Calculated properties

- ordered In₀.₅Ga₀.₅P (space group Cmmm, no. 65), (1+1) SL: DFT (PBEsol) atomic volume 23.9 A^3/atom
- BrClILa (space group Pm, no. 6), (1+1) SL: hybrid DFT (HSE06) atomic volume 32.4 A^3/atom
- ordered LaNiSn₀.₅Si₀.₅N (space group P4mm, no. 99), (1+1) SL: r²SCAN+rVV10 atomic volume 16.5 A^3/atom
- CoAgPtNiAl4 (space group Pmmm), 1 + 1 superlattice: DFT (PBEsol) atomic volume 13.2 A^3/atom